* Rh₃La₄ (space group #220), r2SCAN-optimized geometry: r2SCAN + spin-orbit coupling + Boltzmann transport with a constant mean free path (remark: the same calculation in r2SCAN missed its lab check) ordinary weak-field Hall coefficient at 295 K (negative if electron-like) -0.996 ×10⁻¹⁰ m³/C
* Ba2Nb5O9 (space group P4/mmm), r2SCAN structure: LAK + Boltzmann transport with a constant relaxation time (remark: the same calculation in r2SCAN missed its lab check on Hall coefficients for a constant mean free path; so anisotropic that a polycrystal's value can lie far from the mean) ordinary weak-field Hall coefficient at 295 K (negative if electron-like) (field along a) -7.19 ×10⁻¹⁰ m³/C, ordinary weak-field Hall coefficient at 295 K (negative if electron-like) (field along c) -3.04 ×10⁻¹⁰ m³/C, ordinary weak-field Hall coefficient at 295 K (negative if electron-like) (averaged over directions) -5.81 ×10⁻¹⁰ m³/C
* Al₃NiY (space group #62), structure optimized with r2SCAN, axes chosen so that c > a > b: r2SCAN + spin-orbit coupling + Boltzmann transport with a constant mean free path (remark: the same calculation in r2SCAN missed its lab check; a component's sign depends on the scattering that is assumed; so anisotropic that a polycrystal's value can lie far from the mean) ordinary weak-field Hall coefficient at 295 K (negative if electron-like) (field along a) 2.63 ×10⁻¹⁰ m³/C, ordinary weak-field Hall coefficient at 295 K (negative if electron-like) (field along b) 6.49 ×10⁻¹⁰ m³/C, ordinary weak-field Hall coefficient at 295 K (negative if electron-like) (field along c) -0.483 ×10⁻¹⁰ m³/C, ordinary weak-field Hall coefficient at 295 K (negative if electron-like) (averaged over directions) 2.88 ×10⁻¹⁰ m³/C
* YRhSi (space group Pnma), r2SCAN structure, axes b < a < c: r2SCAN + Boltzmann transport with a constant mean free path (remark: this method missed its lab check; the bands' parts of the mean Hall coefficient nearly cancel, so unequal scattering could change even its sign) ordinary weak-field Hall coefficient at 295 K (negative if electron-like) (field along a) 2.41 ×10⁻¹⁰ m³/C, ordinary weak-field Hall coefficient at 295 K (negative if electron-like) (field along b) 2.06 ×10⁻¹⁰ m³/C, ordinary weak-field Hall coefficient at 295 K (negative if electron-like) (field along c) -3.65 ×10⁻¹⁰ m³/C, ordinary weak-field Hall coefficient at 295 K (negative if electron-like) (averaged over directions) 0.274 ×10⁻¹⁰ m³/C
* Tl₃Lu₅ (space group #193), r2SCAN-optimized geometry: r2SCAN + spin-orbit coupling + Boltzmann transport with a constant mean free path (remark: the same calculation in r2SCAN missed its lab check; the mean Hall coefficient's sign depends on the scattering that is assumed) ordinary weak-field Hall coefficient at 295 K (negative if electron-like) (field along a) -2.64 ×10⁻¹⁰ m³/C, ordinary weak-field Hall coefficient at 295 K (negative if electron-like) (field along c) -7.73 ×10⁻¹⁰ m³/C, ordinary weak-field Hall coefficient at 295 K (negative if electron-like) (averaged over directions) -4.34 ×10⁻¹⁰ m³/C
* Au2Be (space group I4/mmm), r2SCAN structure: LAK + Boltzmann transport with a constant mean free path (remark: the same calculation in r2SCAN missed its lab check; the mean Hall coefficient's sign depends on the scattering that is assumed) ordinary weak-field Hall coefficient at 295 K (negative if electron-like) (field along a) -0.543 ×10⁻¹⁰ m³/C, ordinary weak-field Hall coefficient at 295 K (negative if electron-like) (field along c) 0.162 ×10⁻¹⁰ m³/C, ordinary weak-field Hall coefficient at 295 K (negative if electron-like) (averaged over directions) -0.308 ×10⁻¹⁰ m³/C
* L12 PbPd₃, r2SCAN-optimized geometry: LAK + Boltzmann transport with a constant mean free path (remark: the same calculation in r2SCAN missed its lab check) ordinary weak-field Hall coefficient at 295 K (negative if electron-like) 43.2 ×10⁻¹⁰ m³/C
* PdLaAs (space group #194), r2SCAN-optimized geometry: PBEsol + Boltzmann transport with a constant mean free path (remark: the same calculation in r2SCAN missed its lab check; the mean Hall coefficient's sign depends on the scattering that is assumed; so anisotropic that a polycrystal's value can lie far from the mean) ordinary weak-field Hall coefficient at 295 K (negative if electron-like) (field along a) -1.87 ×10⁻¹⁰ m³/C, ordinary weak-field Hall coefficient at 295 K (negative if electron-like) (field along c) -18.8 ×10⁻¹⁰ m³/C, ordinary weak-field Hall coefficient at 295 K (negative if electron-like) (averaged over directions) -7.50 ×10⁻¹⁰ m³/C